{"compound": "ScTh3P2O3N", "space_group": "P3m1, #156", "method": "r2SCAN", "Debye sound velocity [km s⁻¹]": 3.44, "longitudinal sound velocity along the fastest direction [km s⁻¹]": 5.56, "minimum acoustic velocity v_min over all propagation directions [km s⁻¹]": 2.97, "longitudinal acoustic impedance of the polycrystalline aggregate [MRayl]": 43.8, "amorphous limit of the lattice thermal conductivity at room temperature from the Cahill model [W/m·K]": 0.85}